Relaxed structures from a DFT study of Al on C's site at the 30° Shockley partial in C (Fd-3m)

They can include metastable forms and reference structures, such as a clean host or a free molecule. Learned potentials proposed many of the starting structures, and made any amorphous part.

The defect in the perfect supercell (AlC575, charge -1), relaxed in r2SCAN:
576
Lattice="13.0796 -12.3316 0 13.0796 12.3316 0 0 0 10.0687" pbc="T T T"
C 13.08 -10.788 0
C 14.531 -10.277 0
C 10.173 -8.73 0
C 14.529 -8.736 0
C 11.625 -8.218 -0.001
C 15.98 -8.226 0
C 7.266 -6.677 -0.001
C 11.624 -6.678 -0.001
C 15.977 -6.684 0.002
C 8.719 -6.164 -0.001
C 13.076 -6.165 -0.001
C 17.425 -6.174 0.004
C 8.719 -4.623 -0.001
C 13.074 -4.624 0
C 17.401 -4.623 0.022
C 10.171 -4.11 -0.001
C 14.524 -4.111 0.001
C 18.839 -4.124 0.007
C 5.813 -2.569 -0.001
C 10.172 -2.57 -0.001
C 14.528 -2.569 0
C 23.255 -2.564 0.004
C 2.907 -2.055 -0.001
C 11.625 -2.056 -0.001
C 15.981 -2.054 0
C 20.34 -2.001 0.007
C 2.906 -0.515 -0.001
C 7.266 -0.515 -0.001
C 11.626 -0.516 -0.001
C 15.984 -0.513 0
C 20.331 -0.478 0.021
C 24.709 -0.508 0
C 0.001 0.002 0
C 4.359 -0.001 -0.001
C 13.079 -0.001 -0.001
C 17.437 0.004 0
C 21.801 0.017 0.004
C 4.358 1.538 -0.001
C 8.72 1.539 -0.001
C 13.08 1.54 -0.001
C 17.438 1.545 0
C 21.8 1.552 0.002
C 5.812 2.052 0
C 10.175 2.051 -0.001
C 14.533 2.055 -0.001
C 18.89 2.064 0.001
C 23.254 2.063 0
C 5.809 3.59 0
C 10.176 3.589 0.001
C 14.534 3.596 -0.001
C 18.891 3.602 0
C 7.265 4.108 0.001
C 11.63 4.106 0
C 15.987 4.112 -0.001
C 20.345 4.115 -0.001
C 7.263 5.647 0.004
C 11.632 5.648 0.001
C 15.988 5.653 -0.001
C 8.744 6.137 0.037
C 13.084 6.164 0
C 17.44 6.168 -0.001
C 13.088 7.706 0.001
C 10.207 8.207 0.037
C 14.537 8.221 -0.001
C 14.535 9.763 -0.001
C 11.628 10.278 0.001
C 8.83 7.629 0.18
C 12.352 -10.275 1.258
C 12.351 -8.734 1.258
C 16.71 -8.737 1.258
C 9.445 -8.217 1.258
C 13.803 -8.222 1.258
C 9.445 -6.677 1.258
C 13.801 -6.68 1.259
C 18.16 -6.683 1.259
C 6.54 -6.163 1.258
C 10.897 -6.164 1.258
C 15.251 -6.168 1.26
C 6.54 -4.623 1.257
C 10.897 -4.624 1.258
C 15.244 -4.624 1.265
C 19.615 -4.63 1.259
C 7.992 -4.109 1.257
C 12.348 -4.111 1.258
C 16.688 -4.112 1.267
C 21.092 -4.125 1.297
C 3.635 -2.568 1.258
C 7.992 -2.569 1.258
C 12.35 -2.57 1.258
C 16.705 -2.568 1.26
C 21.076 -2.564 1.259
C 5.087 -2.055 1.258
C 9.445 -2.056 1.257
C 13.803 -2.056 1.258
C 18.162 -2.053 1.257
C 22.528 -2.052 1.259
C 0.729 -0.513 1.258
C 5.087 -0.515 1.258
C 9.446 -0.516 1.258
C 13.805 -0.515 1.258
C 18.162 -0.507 1.26
C 22.527 -0.507 1.259
C 2.18 0 1.258
C 6.539 -0.002 1.258
C 10.9 -0.003 1.257
C 15.258 0.001 1.258
C 19.612 0.024 1.267
C 23.98 0.004 1.259
C 2.179 1.541 1.258
C 6.539 1.538 1.258
C 10.901 1.536 1.258
C 15.259 1.542 1.258
C 23.979 1.545 1.258
C 19.614 1.556 1.265
C 3.632 2.054 1.258
C 7.993 2.051 1.258
C 12.354 2.052 1.258
C 16.712 2.058 1.258
C 21.071 2.064 1.26
C 7.994 3.589 1.26
C 12.356 3.593 1.258
C 16.713 3.599 1.258
C 21.072 3.602 1.259
C 5.083 4.107 1.258
C 9.456 4.089 1.27
C 13.809 4.109 1.258
C 18.165 4.115 1.258
C 9.459 5.613 1.274
C 13.811 5.651 1.258
C 18.166 5.655 1.258
C 6.537 6.162 1.259
C 10.912 6.157 1.265
C 15.263 6.166 1.258
C 10.94 7.708 1.274
C 15.265 7.708 1.258
C 12.376 8.219 1.27
C 16.715 8.222 1.258
C 12.36 9.764 1.26
C 13.809 10.278 1.259
C 13.079 -10.789 2.517
C 14.532 -10.276 2.517
C 10.172 -8.732 2.517
C 14.531 -8.735 2.517
C 11.624 -8.22 2.517
C 15.983 -8.222 2.517
C 7.266 -6.676 2.517
C 11.623 -6.679 2.517
C 15.981 -6.681 2.517
C 8.718 -6.164 2.516
C 13.075 -6.166 2.517
C 17.435 -6.168 2.517
C 8.718 -4.623 2.516
C 13.072 -4.625 2.518
C 17.431 -4.625 2.518
C 5.814 -4.109 2.516
C 10.17 -4.11 2.516
C 14.522 -4.111 2.519
C 18.89 -4.113 2.515
C 5.814 -2.569 2.516
C 10.171 -2.57 2.516
C 14.528 -2.569 2.517
C 18.892 -2.569 2.515
C 23.256 -2.567 2.518
C 2.909 -2.054 2.517
C 7.266 -2.056 2.516
C 11.624 -2.057 2.516
C 15.982 -2.054 2.517
C 20.347 -2.052 2.515
C 2.908 -0.513 2.516
C 7.266 -0.516 2.516
C 11.626 -0.517 2.516
C 15.983 -0.512 2.517
C 20.343 -0.506 2.518
C 24.707 -0.512 2.517
C 0.001 0.001 2.517
C 4.36 0 2.516
C 8.72 -0.003 2.516
C 13.079 -0.002 2.516
C 17.436 0.003 2.517
C 21.799 0.005 2.517
C 4.359 1.54 2.516
C 8.721 1.536 2.517
C 13.081 1.539 2.516
C 17.437 1.545 2.517
C 21.798 1.546 2.517
C 10.177 2.045 2.519
C 5.812 2.053 2.517
C 14.533 2.055 2.516
C 18.89 2.065 2.519
C 23.252 2.058 2.517
C 5.812 3.594 2.517
C 10.179 3.58 2.521
C 14.535 3.596 2.516
C 18.89 3.604 2.518
C 7.266 4.106 2.517
C 11.632 4.104 2.519
C 15.987 4.112 2.516
C 20.345 4.115 2.517
C 7.266 5.647 2.518
C 11.635 5.646 2.519
C 15.989 5.653 2.516
C 8.723 6.155 2.523
C 13.088 6.163 2.519
C 17.441 6.168 2.516
C 8.718 7.708 2.544
C 13.097 7.707 2.521
C 17.442 7.709 2.516
C 10.183 8.221 2.523
C 14.543 8.221 2.519
C 14.537 9.763 2.517
C 11.63 10.278 2.517
C 12.352 -10.275 3.775
C 12.351 -8.734 3.775
C 16.711 -8.736 3.775
C 9.445 -8.218 3.775
C 13.803 -8.221 3.775
C 9.444 -6.678 3.775
C 13.802 -6.68 3.775
C 18.163 -6.681 3.775
C 6.539 -6.163 3.775
C 10.896 -6.165 3.775
C 15.255 -6.167 3.775
C 6.54 -4.623 3.775
C 10.895 -4.624 3.775
C 15.252 -4.625 3.775
C 19.617 -4.626 3.775
C 7.992 -4.109 3.775
C 12.346 -4.111 3.775
C 16.707 -4.112 3.775
C 21.077 -4.114 3.775
C 3.636 -2.568 3.775
C 7.992 -2.569 3.775
C 12.35 -2.57 3.775
C 16.71 -2.569 3.775
C 21.073 -2.567 3.775
C 5.088 -2.055 3.775
C 9.445 -2.056 3.775
C 13.803 -2.055 3.775
C 18.165 -2.055 3.775
C 22.528 -2.053 3.775
C 0.728 -0.513 3.775
C 5.087 -0.514 3.775
C 9.446 -0.517 3.775
C 13.804 -0.515 3.775
C 18.164 -0.512 3.775
C 22.526 -0.511 3.775
C 2.181 0 3.775
C 6.54 -0.001 3.775
C 10.901 -0.005 3.775
C 15.257 0.001 3.775
C 19.618 0.005 3.775
C 23.98 0.002 3.775
C 2.18 1.541 3.775
C 6.54 1.539 3.775
C 10.903 1.532 3.775
C 15.259 1.542 3.775
C 19.617 1.548 3.775
C 23.979 1.543 3.775
C 3.632 2.054 3.775
C 7.994 2.051 3.775
C 12.355 2.05 3.775
C 16.711 2.058 3.775
C 21.071 2.06 3.775
C 7.994 3.591 3.775
C 12.358 3.591 3.775
C 16.713 3.599 3.775
C 21.071 3.601 3.775
C 5.085 4.109 3.775
C 9.451 4.1 3.775
C 13.81 4.108 3.775
C 18.165 4.117 3.775
C 9.45 5.643 3.775
C 13.813 5.649 3.775
C 18.166 5.656 3.775
C 6.538 6.163 3.775
C 10.905 6.162 3.775
C 15.265 6.166 3.775
C 10.909 7.707 3.775
C 15.27 7.708 3.775
C 12.364 8.22 3.775
C 16.718 8.222 3.775
C 12.358 9.763 3.775
C 13.81 10.277 3.775
C 13.079 -10.789 5.033
C 14.532 -10.276 5.033
C 10.172 -8.732 5.033
C 14.531 -8.735 5.033
C 11.624 -8.22 5.033
C 15.983 -8.222 5.033
C 7.266 -6.676 5.033
C 11.623 -6.679 5.033
C 15.981 -6.681 5.033
C 8.718 -6.164 5.033
C 13.075 -6.166 5.033
C 17.435 -6.168 5.032
C 8.718 -4.623 5.034
C 13.072 -4.625 5.032
C 17.431 -4.625 5.032
C 5.814 -4.109 5.034
C 10.17 -4.11 5.034
C 14.522 -4.111 5.031
C 18.89 -4.113 5.034
C 5.814 -2.569 5.034
C 10.171 -2.57 5.034
C 14.528 -2.569 5.032
C 18.892 -2.569 5.035
C 23.256 -2.567 5.031
C 2.909 -2.054 5.033
C 7.266 -2.056 5.033
C 11.624 -2.057 5.034
C 15.982 -2.054 5.032
C 20.347 -2.052 5.034
C 2.908 -0.513 5.033
C 7.266 -0.516 5.033
C 11.626 -0.517 5.034
C 15.983 -0.512 5.032
C 20.343 -0.506 5.032
C 24.707 -0.512 5.033
C 0.001 0.001 5.033
C 4.36 0 5.033
C 8.72 -0.003 5.033
C 13.079 -0.002 5.034
C 17.436 0.003 5.032
C 21.799 0.005 5.032
C 4.359 1.54 5.033
C 8.721 1.536 5.033
C 13.081 1.539 5.034
C 17.437 1.545 5.032
C 21.798 1.546 5.033
C 10.177 2.045 5.03
C 5.812 2.053 5.033
C 14.533 2.055 5.034
C 18.89 2.065 5.031
C 23.252 2.058 5.033
C 5.812 3.594 5.033
C 10.179 3.58 5.029
C 14.535 3.596 5.034
C 18.89 3.604 5.032
C 7.266 4.106 5.032
C 11.632 4.104 5.031
C 15.987 4.112 5.034
C 20.345 4.115 5.033
C 7.266 5.647 5.031
C 11.635 5.646 5.031
C 15.989 5.653 5.034
C 8.723 6.155 5.027
C 13.088 6.163 5.031
C 17.441 6.168 5.034
C 8.718 7.708 5.006
C 13.097 7.707 5.029
C 17.442 7.709 5.034
C 10.184 8.221 5.027
C 14.543 8.221 5.03
C 14.537 9.763 5.033
C 11.63 10.278 5.032
C 12.352 -10.275 6.291
C 12.351 -8.734 6.291
C 16.71 -8.737 6.291
C 9.445 -8.217 6.291
C 13.803 -8.222 6.291
C 9.445 -6.677 6.292
C 13.801 -6.68 6.291
C 18.16 -6.683 6.29
C 6.54 -6.163 6.292
C 10.897 -6.164 6.292
C 15.251 -6.168 6.29
C 6.54 -4.623 6.292
C 10.897 -4.624 6.292
C 15.244 -4.624 6.285
C 19.615 -4.63 6.29
C 7.992 -4.109 6.292
C 12.348 -4.111 6.292
C 16.688 -4.112 6.283
C 21.092 -4.125 6.253
C 3.635 -2.568 6.292
C 7.992 -2.569 6.292
C 12.35 -2.57 6.292
C 16.705 -2.568 6.29
C 21.076 -2.564 6.29
C 5.087 -2.055 6.292
C 9.445 -2.056 6.292
C 13.803 -2.056 6.292
C 18.162 -2.053 6.293
C 22.528 -2.052 6.29
C 0.729 -0.513 6.291
C 5.087 -0.515 6.292
C 9.446 -0.516 6.292
C 13.805 -0.515 6.292
C 18.162 -0.507 6.29
C 22.527 -0.507 6.29
C 2.18 0 6.292
C 6.539 -0.002 6.292
C 10.9 -0.003 6.292
C 15.258 0.001 6.292
C 19.612 0.024 6.283
C 23.98 0.004 6.291
C 2.179 1.541 6.292
C 6.539 1.538 6.292
C 10.901 1.536 6.292
C 15.259 1.542 6.292
C 23.979 1.545 6.291
C 19.614 1.556 6.285
C 3.632 2.054 6.292
C 7.993 2.051 6.291
C 12.354 2.052 6.292
C 16.712 2.058 6.292
C 21.071 2.064 6.29
C 7.994 3.589 6.29
C 12.356 3.593 6.291
C 16.713 3.599 6.292
C 21.072 3.602 6.291
C 5.083 4.107 6.291
C 9.456 4.089 6.279
C 13.809 4.109 6.292
C 18.165 4.115 6.292
C 9.459 5.613 6.275
C 13.811 5.651 6.291
C 18.166 5.655 6.292
C 6.537 6.162 6.29
C 10.912 6.157 6.285
C 15.263 6.166 6.292
C 10.94 7.708 6.275
C 15.265 7.708 6.292
C 12.376 8.219 6.279
C 16.715 8.222 6.292
C 12.36 9.764 6.289
C 13.809 10.278 6.291
C 8.83 7.629 7.37
C 10.173 -8.73 7.55
C 14.529 -8.736 7.55
C 15.98 -8.226 7.55
C 15.977 -6.684 7.548
C 17.425 -6.174 7.546
C 17.401 -4.623 7.528
C 14.524 -4.111 7.549
C 18.839 -4.124 7.543
C 23.255 -2.564 7.546
C 15.981 -2.054 7.55
C 20.34 -2.001 7.543
C 20.331 -0.478 7.528
C 24.709 -0.508 7.55
C 0.001 0.002 7.55
C 17.437 0.004 7.55
C 21.801 0.017 7.546
C 21.8 1.552 7.548
C 5.812 2.052 7.55
C 18.89 2.064 7.549
C 23.254 2.063 7.55
C 5.809 3.59 7.55
C 10.176 3.589 7.549
C 7.265 4.108 7.549
C 11.63 4.106 7.55
C 7.263 5.647 7.546
C 11.632 5.648 7.549
C 8.744 6.137 7.513
C 13.084 6.164 7.55
C 13.088 7.706 7.549
C 10.207 8.207 7.513
C 11.628 10.278 7.549
C 13.08 -10.788 7.55
C 14.531 -10.277 7.55
C 11.625 -8.218 7.55
C 7.266 -6.677 7.551
C 11.624 -6.678 7.55
C 8.719 -6.164 7.551
C 13.076 -6.165 7.55
C 8.719 -4.623 7.551
C 13.074 -4.624 7.55
C 5.814 -4.109 7.551
C 10.171 -4.11 7.551
C 5.813 -2.569 7.551
C 10.172 -2.57 7.551
C 14.528 -2.569 7.55
C 18.885 -2.564 7.552
C 2.907 -2.055 7.551
C 7.266 -2.055 7.551
C 11.625 -2.056 7.551
C 2.906 -0.515 7.551
C 7.266 -0.515 7.551
C 11.626 -0.516 7.551
C 15.984 -0.513 7.55
C 4.359 -0.001 7.55
C 8.72 -0.001 7.551
C 13.079 -0.001 7.551
C 4.358 1.538 7.55
C 8.72 1.539 7.551
C 13.08 1.54 7.551
C 17.438 1.545 7.55
C 10.175 2.051 7.551
C 14.533 2.055 7.551
C 14.534 3.596 7.551
C 18.891 3.602 7.55
C 15.987 4.112 7.551
C 20.345 4.115 7.55
C 15.988 5.653 7.551
C 17.44 6.168 7.551
C 17.441 7.709 7.551
C 14.537 8.221 7.551
C 14.535 9.763 7.551
C 12.355 -10.269 8.809
C 12.354 -8.731 8.809
C 16.703 -8.748 8.809
C 9.445 -8.217 8.809
C 13.804 -8.22 8.809
C 9.445 -6.677 8.809
C 13.803 -6.679 8.809
C 18.142 -6.717 8.809
C 6.54 -6.163 8.809
C 10.897 -6.164 8.809
C 15.253 -6.167 8.809
C 19.572 -6.193 8.809
C 19.401 -4.701 8.809
C 6.54 -4.623 8.809
C 10.897 -4.624 8.809
C 15.249 -4.624 8.809
C 7.992 -4.109 8.809
C 12.349 -4.111 8.809
C 16.695 -4.11 8.809
Al 21.07 -4.109 8.809
C 3.634 -2.569 8.809
C 7.993 -2.569 8.809
C 12.35 -2.57 8.809
C 16.706 -2.568 8.809
C 21.072 -2.337 8.809
C 5.087 -2.055 8.809
C 9.445 -2.056 8.809
C 13.803 -2.056 8.809
C 18.161 -2.052 8.809
C 22.535 -2.002 8.809
C 0.726 -0.514 8.809
C 5.086 -0.514 8.809
C 9.446 -0.515 8.809
C 13.805 -0.515 8.809
C 18.162 -0.508 8.809
C 22.552 -0.479 8.809
C 2.178 -0.002 8.809
C 6.54 -0.001 8.809
C 10.9 -0.002 8.809
C 15.258 0.001 8.809
C 19.613 0.017 8.809
C 23.99 0.023 8.809
C 2.177 1.538 8.809
C 6.539 1.54 8.809
C 10.901 1.537 8.809
C 15.259 1.542 8.809
C 19.615 1.552 8.809
C 23.987 1.555 8.809
C 3.627 2.048 8.809
C 7.993 2.054 8.809
C 12.354 2.053 8.809
C 16.712 2.058 8.809
C 21.072 2.062 8.809
C 7.993 3.596 8.809
C 12.355 3.594 8.809
C 16.713 3.599 8.809
C 21.072 3.601 8.809
C 5.069 4.091 8.809
C 9.45 4.107 8.809
C 13.808 4.109 8.809
C 18.165 4.115 8.809
C 9.454 5.646 8.809
C 13.81 5.651 8.809
C 18.166 5.655 8.809
C 10.905 6.162 8.809
C 15.262 6.166 8.809
C 10.907 7.701 8.809
C 15.263 7.708 8.809
C 12.357 8.219 8.809
C 16.715 8.222 8.809
C 12.353 9.762 8.809
C 13.806 10.276 8.809
C 5.814 -4.109 10.068
C 18.885 -2.564 10.066
C 7.266 -2.055 10.068
C 8.72 -0.001 10.068
C 17.441 7.709 10.068
